DFT results

HSE06 run on ordered MgMnS₁.₅Se₀.₅ in #160 (remark: not the ground state) finished: lowest zone-center optical phonon frequency (negative if imaginary) = 42.41 1/cm
PBEsol run on Zn2Cd2SSe2Te in Amm2 finished: lowest zone-center optical phonon frequency (negative if imaginary) = 36.33 1/cm
rev-vdW-DF2 run on Ti₂Pt in #139 finished: lowest zone-center optical phonon frequency (negative if imaginary) = 144.4 1/cm
SOGGA11 run on Mg₂NbIn in #123 finished: lowest zone-center optical phonon frequency (negative if imaginary) = 133.6 1/cm
r²SCAN run on ZrNbGe₂Sb₂ in #99, under biaxial strain of -1% in the (001) plane finished: lowest zone-center optical phonon frequency (negative if imaginary) = 102.8 1/cm
r²SCAN run on Y₂AgO₂ in #139 finished: lowest zone-center optical phonon frequency (negative if imaginary) = 70.20 1/cm
LDA run on SiGe in P-6m2, +2.4% shear strain between [0001] and [11-20] finished: lowest zone-center optical phonon frequency (negative if imaginary) = 61.18 1/cm
HSE06 run on Fe₂Co in #139, at 4 GPa finished: lowest zone-center optical phonon frequency (negative if imaginary) = 260.3 1/cm
PBEsol run on Ta₄WRu₃ in #139 finished: lowest zone-center optical phonon frequency (negative if imaginary) = 104.8 1/cm, ab-plane electron-phonon resistivity at room temperature = 58.19 μΩ·cm, c-axis ρe-ph at room temperature = 94.45 μΩ·cm, EPC constant λ = 1.088, electron mean free path at room temperature = 2.456 nm
PET-MAD-S 1.6 (machine-learned potential) run on Hf₃Ti₂In in #65 finished: lowest zone-center optical phonon frequency (negative if imaginary) = 98.28 1/cm
PBEsol run on Rb₂PdS₂ in #71, uniaxially strained by +0.5% along [100] finished: lowest zone-center optical phonon frequency (negative if imaginary) = 58.19 1/cm, ⟨ε∞⟩ = 5.750, polarization-averaged long-wavelength refractive index = 2.398
PBEsol run on CsRbHOCl in #1, under biaxial strain of +1.5% in the (001) plane finished: lowest zone-center optical phonon frequency (negative if imaginary) = 33.70 1/cm